Simulation summary

1. β-Si3N4(0001) slab carrying 6.0 OH and 6.0 NH surface groups per nm², bis(cyclopentadienyl)ruthenium adsorbed, 1.50 nm² cell, gas at 10 Pa: transition-state theory on ωB97M-V//r2SCAN+rVV10 (remark: not checked against measurements; the slab has a lower form) log10(θ) at adsorption-desorption equilibrium for the intact molecule, 250 °C, reactions ignored -6.4